Computed values

transition-state theory on PBE0-D3(BJ) predicts that the gas-phase reaction As(vinyl)3 → AsH(vinyl)2 + C2H2 (remark: not checked against measurements) has a common logarithm of the unimolecular rate coefficient in the high-pressure limit (s⁻¹), 200 °C of -24.1, a common logarithm of the unimolecular rate coefficient in the high-pressure limit (s⁻¹), 300 °C of -17.6 and a common logarithm of the unimolecular rate coefficient in the high-pressure limit (s⁻¹), 400 °C of -13.1. DFT (r2SCAN) predicts that an O atom (bonded to 2 In and 2 Zn; to 1 In and 2 Zn without the defect; 3.56 Å from the defect) at an O vacancy holding one H (charge -1; as H on metal; the missing O was bonded to 1 In, 1 Ga and 2 Zn; nearest metals Zn at 2.0 Å, Ga at 2.0 Å, In at 2.1 Å, Zn at 2.3 Å and Zn at 3.4 Å) in amorphous In-Ga-Zn oxide (In:Ga:Zn = 1:1:2) (remark: such values missed their lab check; a learned potential made the glass; it may ionize in a larger cell; metals trap two of the electrons, and in HSE06 such forms are almost never as stable as charge +1) has a ¹⁷O quadrupolar coupling constant C_Q of 2.24 MHz and an asymmetry parameter η of the electric field gradient tensor of 0.86. r2SCAN+rVV10 gives the reaction O-H* + CoCp2 → O-Co(C5H5)* + CpH (CoCp2 = bis(cyclopentadienyl)cobalt) at a full inhibitor layer of acetic acid (bound by AcOH + OH* → C2H3O2* + H2O; 3.4 per nm²), less one molecule per cell, on amorphous SiO2 with 4.1 OH per nm² (1.45 nm² cell) (remark: not checked against measurements; its electronic state is in doubt; one patch of a glass that a learned potential made; the slab has a lower form) a ΔEr for non-interacting reactants going to non-interacting products of 0.62 eV. hybrid DFT (HSE06) gives copper at an interstitial site (Cuᵢ) in diamond cubic Si (μ_tot(q = +1) = 0 μB, μ_tot(q = 0) = 1 μB) (remark: depends on the cell's size) a generalized coordinate change ΔQ, charge states +1/0 of 0.23 amu^½ Å and a largest atom displacement on changing charge state, +1/0 of 0.01 Å.